Calculated properties

[HSE06@PBE] Pb2SeSO6 (space group Pm): theoretical band gap Eg = 4.10 eV
[revPBE+D3(BJ)] ordered BiSbSe0.5S2.5, freestanding sheet: theoretical band gap Eg = 0.82 eV
[HSE06] orthorhombic ordered Ge0.5Si0.5O2 (space group P2_12_12, #18), (010)-oriented surface, 9.4 Å film: theoretical band gap Eg = 4.92 eV
[r²SCAN+D3(BJ)-ATM] rhombohedral ordered Sc0.75Al0.25N (space group R-3m, #166), (11-20)-oriented surface, 7.7 Å film: theoretical band gap Eg = 0.55 eV